a-InGaZnO4, O atom (bonded to 1 In, 1 Ga and 1 Zn; 3.45 Å from the defect) at an O vacancy (charge +2; the missing O was bonded to 1 In and 3 Zn; nearest metals Zn at 2.0 Å, Zn at 2.1 Å, In at 2.3 Å, Zn at 2.6 Å and In at 3.2 Å) by r2SCAN (remark: such values missed their lab check; a learned potential made the glass; the sign means little, as η is near 1) → ¹⁷O quadrupole coupling constant (C_Q) -2.78 MHz, EFG asymmetry parameter η 0.99